Calculated properties

Ti-doped antipolar orthorhombic Pbca ZrO2 with 6.25% of the cation sites occupied by Ti, unstressed, disorder represented by a single Zr30Ti2O64 quasirandom cell by HSE06 on r2SCAN+rVV10 geometries (remark: not checked against measurements) => calculated band gap (counting any defect levels) 4.65 eV
TiO2 (anatase, 8 f.u.) with Ti partially replaced by 1 La and 1 P, most stable configuration found, fully relaxed cell, P1 symmetry by HSE06 on r2SCAN+rVV10 geometries (remark: not checked against measurements; the anatase cell is probably only metastable; the anatase cell is partly reconstructed) => calculated band gap 3.87 eV
anatase TiO2 with 2 Bi for Ti and 1 O vacancy in 12 formula units, lowest arrangement found, stress-free, space group P1 by r2SCAN+rVV10 (remark: not checked against measurements; the anatase cell is partly reconstructed) => calculated band gap 2.68 eV
layered hexagonal (held flat) GaN with B on 4.17% of the cation sites, clamped to the wurtzite phase's (0001) plane at -1% biaxial strain, one quasi-random Ga46B2N48 cell by HSE06 on r2SCAN+rVV10 geometries (remark: this method missed its lab check) => calculated band gap (counting any defect levels) 3.58 eV
the 180° domain wall on (21-30) in wurtzite GaN, an IDB* with a kink every 2½ cells, whose step moves those kinks, at -1% biaxial strain across the polar axis by HSE06 on r2SCAN+rVV10 geometries (remark: not checked against measurements; small changes of the gap are unreliable) => calculated band gap (of a single domain, on the supercell's k-mesh) 3.27 eV, calculated band gap (with the walls, on the supercell's k-mesh) 3.34 eV, valence-band edge shift with respect to the single domain -0.02 eV, conduction band minimum relative to that of a single domain 0.04 eV
polar orthorhombic (Pca21) Hf0.5Zr0.5O2 with Sr on 6.25% of the cation sites and compensating vacancies on 3.12% of the O sites, (111) film, equibiaxial strain -2%, one SQS realization, cell contents Hf15Zr15Sr2O62 by DFT-LDA (remark: not checked against measurements) => calculated band gap (counting any defect levels) 3.74 eV
monoclinic (P21/c) ZrO2 with Ge on 12.5% of the cation sites, with the dopants filling adjacent cation planes in turn, normal to the polar phase's a axis, stress-free, Zr28Ge4O64 cell by HSE06 hybrid DFT (remark: not checked against measurements) => calculated band gap (counting any defect levels) 4.76 eV
zinc blende GaN with Ca on 6.25% of the cation sites and compensating vacancies on 2.08% of the N sites, stress-free, one quasi-random Ga45Ca3N47 cell by HSE06 on r2SCAN+rVV10 geometries (remark: this method missed its lab check) => calculated band gap (counting any defect levels) 1.25 eV